Calculated properties

Compound, Case, Theory, Remark, Result
a-HfO2 with a surface OH coverage of 6.7 per nm², "reaction C8H11O3Si* + H* → C8H12O3Si at a full inhibitor layer of trimethoxy(phenyl)silane (bound by SiPh(OMe)3 + H* → SiC8H11O2* + CH4O; 2.5 per nm²), in-plane cell area 1.19 nm²", transition-state theory on HSE06-D3(BJ)//r2SCAN+rVV10, r2SCAN+rVV10 missed its lab check on layers' densities and losses; an unconfirmed saddle; one patch of a glass that a learned potential made; with estimated vibrations, "forward activation energy from the Arrhenius equation at 250 °C 1.10 eV; base-10 logarithm of the forward rate constant in s⁻¹ at 250 °C 2.4; log10 k_r (reverse reaction, k_r in s⁻¹) at 250 °C 8.0"
"W (110), bare", "reaction C7H18NSi* → CH2* + C6H16NSi* at a full inhibitor layer of (diethylamino)trimethylsilane (bound by SiMe3(NEt2) → SiC7H18N* + ½ H2; 2.0 per nm²), in-plane cell area 1.48 nm²", transition-state theory on rev-vdW-DF2//r2SCAN+rVV10, r2SCAN+rVV10 missed its lab check on layers' densities and losses; with estimated vibrations, "forward activation energy from the Arrhenius equation at 250 °C 0.06 eV; base-10 logarithm of the forward rate constant in s⁻¹ at 250 °C 12.1; log10 of the site-normalized forward reaction rate in s⁻¹ at 250 °C, treating the reaction as irreversible 12.0"
"Cu (111), bare", "reaction C3H7O* → C3H6O + H* at a full inhibitor layer of isopropanol (bound by iPrOH → C3H7O* + ½ H2; 3.4 per nm²), in-plane cell area 1.48 nm²", transition-state theory on rev-vdW-DF2//r2SCAN+rVV10, r2SCAN+rVV10 missed its lab check on layers' densities and losses, "forward activation energy from the Arrhenius equation at 250 °C 0.96 eV; base-10 logarithm of the forward rate constant in s⁻¹ at 250 °C 4.5; log10 k_r (reverse reaction, k_r in s⁻¹) at 250 °C 5.5; E_a,des of the gaseous product at 250 °C (Arrhenius) 0.29 eV; base-10 logarithm of the product desorption rate constant in s⁻¹ at 250 °C 12.8"
clean (100) surface of TiN, "reaction C7H5O2* → C7H5O* + O* at a full inhibitor layer of benzoic acid (bound by PhCOOH → C7H5O2* + ½ H2; 5.6 per nm²), in-plane cell area 1.78 nm²", transition-state theory on optB88-vdW//r2SCAN+rVV10, r2SCAN+rVV10 missed its lab check on layers' densities and losses; with estimated vibrations, "forward activation energy from the Arrhenius equation at 250 °C 2.61 eV; base-10 logarithm of the forward rate constant in s⁻¹ at 250 °C -11.9; log10 of the site-normalized forward reaction rate in s⁻¹ at 250 °C, treating the reaction as irreversible -11.9"
bare Ru(0001), "reaction C8H17S* → C8H16 + SH* at a full inhibitor layer of 1-octanethiol (bound by OctSH → C8H17S* + ½ H2; 5.7 per nm²), 1.57 nm² cell", transition-state theory on rev-vdW-DF2//r2SCAN+rVV10, r2SCAN+rVV10 missed its lab check on layers' densities and losses; with estimated vibrations, "forward activation energy from the Arrhenius equation at 250 °C 1.45 eV; base-10 logarithm of the forward rate constant in s⁻¹ at 250 °C -0.7; log10 k_r (reverse reaction, k_r in s⁻¹) at 250 °C 10.1; E_a,des of the gaseous product at 250 °C (Arrhenius) 1.06 eV; base-10 logarithm of the product desorption rate constant in s⁻¹ at 250 °C 8.1"
hydroxylated hexagonal La2O3(0001) (10.0 OH/nm²), "reaction C6H6N* + H* → aniline at a full inhibitor layer of aniline (bound by aniline + OH* → C6H6N* + H2O; 3.3 per nm²), in-plane cell area 1.20 nm²", transition-state theory on optB88-vdW//r2SCAN+rVV10, "r2SCAN+rVV10 missed its lab check on layers' densities and losses; the slab has a lower form; the surface has many forms, and lower ones may exist", "forward activation energy from the Arrhenius equation at 250 °C 0.62 eV; base-10 logarithm of the forward rate constant in s⁻¹ at 250 °C 7.3; log10 k_r (reverse reaction, k_r in s⁻¹) at 250 °C 11.1"
(0001)-oriented wurtzite ZnO with a hydroxyl-terminated surface carrying 5.6 bridged OH groups/nm², "reaction C4H9S* → C4H8 + SH* at a full inhibitor layer of butanethiol (bound by BuSH + OH* → C4H9S* + H2O; 5.5 per nm²), in-plane cell area 1.44 nm²", transition-state theory on optB88-vdW//r2SCAN+rVV10, r2SCAN+rVV10 missed its lab check on layers' densities and losses; the polar slab has an unscreened field, "forward activation energy from the Arrhenius equation at 250 °C 2.60 eV; base-10 logarithm of the forward rate constant in s⁻¹ at 250 °C -11.0; log10 k_r (reverse reaction, k_r in s⁻¹) at 250 °C -5.6; E_a,des of the gaseous product at 250 °C (Arrhenius) 0.49 eV; base-10 logarithm of the product desorption rate constant in s⁻¹ at 250 °C 11.1"
"Ir (111), bare", "reaction C4H9S* → C4H8 + SH* at a full inhibitor layer of butanethiol (bound by BuSH → C4H9S* + ½ H2; 5.7 per nm²), in-plane cell area 1.59 nm²", transition-state theory on rev-vdW-DF2//r2SCAN+rVV10, r2SCAN+rVV10 missed its lab check on layers' densities and losses; a structure isn't fully relaxed; with estimated vibrations, "forward activation energy from the Arrhenius equation at 250 °C 1.48 eV; base-10 logarithm of the forward rate constant in s⁻¹ at 250 °C -1.0; log10 k_r (reverse reaction, k_r in s⁻¹) at 250 °C 6.7"
bare Mo(110), "reaction C8H17S* → C8H16 + SH* at a full inhibitor layer of 1-octanethiol (bound by OctSH → C8H17S* + ½ H2; 5.9 per nm²), 1.54 nm² cell", transition-state theory on r2SCAN+rVV10, this method missed its lab check on layers' densities and losses; a higher saddle may lie on the way; with estimated vibrations, "forward activation energy from the Arrhenius equation at 250 °C 1.97 eV; log10 A_fwd (pre-exponential in s⁻¹, T = 250 °C) 13.4; base-10 logarithm of the forward rate constant in s⁻¹ at 250 °C -5.6; log10 k_r (reverse reaction, k_r in s⁻¹) at 250 °C 8.8"
"model native oxide of Mo: a-MoO3, 4.1 OH nm⁻²", "reaction BuPO3H2* → BuPO3H2 at a full inhibitor layer of butylphosphonic acid (bound by BuPO3H2 + OH* → PC4H10O3* + H2O; 3.4 per nm²), in-plane cell area 1.46 nm²", transition-state theory on HSE06-D3(BJ)//r2SCAN+rVV10, "r2SCAN+rVV10 missed its lab check on layers' densities and losses; from a constrained structure, not a true saddle; one patch of a glass that a learned potential made; with estimated vibrations", forward activation energy from the Arrhenius equation at 250 °C 1.16 eV; base-10 logarithm of the forward rate constant in s⁻¹ at 250 °C 2.3
"Pt (111), bare", "reaction C6H15O3Si* → C6H14O3Si + H* at a full inhibitor layer of trimethoxy(propyl)silane (bound by Si(nPr)(OMe)3 → SiC6H15O3* + ½ H2; 1.8 per nm²), in-plane cell area 1.67 nm²", transition-state theory on optB88-vdW//r2SCAN+rVV10, r2SCAN+rVV10 missed its lab check on layers' densities and losses, "forward activation energy from the Arrhenius equation at 250 °C 0.68 eV; base-10 logarithm of the forward rate constant in s⁻¹ at 250 °C 7.3; log10 k_r (reverse reaction, k_r in s⁻¹) at 250 °C 9.9; E_a,des of the gaseous product at 250 °C (Arrhenius) 1.49 eV; base-10 logarithm of the product desorption rate constant in s⁻¹ at 250 °C 6.1"
clean (110) surface of NiAl, "reaction C4H9S* → C4H9* + S* at a full inhibitor layer of butanethiol (bound by BuSH → C4H9S* + ½ H2; 6.5 per nm²), in-plane cell area 0.92 nm²", transition-state theory on r2SCAN+rVV10, this method missed its lab check on layers' densities and losses; with estimated vibrations, "forward activation energy from the Arrhenius equation at 250 °C 1.03 eV; log10 A_fwd (pre-exponential in s⁻¹, T = 250 °C) 13.1; base-10 logarithm of the forward rate constant in s⁻¹ at 250 °C 3.2; log10 of the site-normalized forward reaction rate in s⁻¹ at 250 °C, treating the reaction as irreversible 3.2"
disordered RuO2 adlayer on Ru(0001) with surface OH coverage of 3.8 per nm² (model of native RuOx on Ru), "reaction C4H12NOSi* + H* → C4H13NOSi at a full inhibitor layer of bis(dimethylamino)dimethylsilane (bound by SiMe2(NMe2)2 + H* → SiC4H12N* + C2H7N; 1.9 per nm²), in-plane cell area 1.57 nm²", transition-state theory on rev-vdW-DF2//r2SCAN+rVV10, r2SCAN+rVV10 missed its lab check on layers' densities and losses; its electronic state is in doubt; one patch of a glass that a learned potential made, "forward activation energy from the Arrhenius equation at 250 °C 0.31 eV; base-10 logarithm of the forward rate constant in s⁻¹ at 250 °C 8.5; log10 k_r (reverse reaction, k_r in s⁻¹) at 250 °C 12.9; E_a,des of the gaseous product at 250 °C (Arrhenius) 1.35 eV; base-10 logarithm of the product desorption rate constant in s⁻¹ at 250 °C 8.4"
"Co (0001), bare", "reaction C4H7O* → C3H7* + CO* at a full inhibitor layer of butanal (bound by butanal → C4H7O* + ½ H2; 6.1 per nm²), in-plane cell area 1.47 nm²", transition-state theory on r2SCAN+rVV10, this method missed its lab check on layers' densities and losses; with estimated vibrations, "forward activation energy from the Arrhenius equation at 250 °C 1.17 eV; log10 A_fwd (pre-exponential in s⁻¹, T = 250 °C) 13.5; base-10 logarithm of the forward rate constant in s⁻¹ at 250 °C 2.2; log10 of the site-normalized forward reaction rate in s⁻¹ at 250 °C, treating the reaction as irreversible 2.2"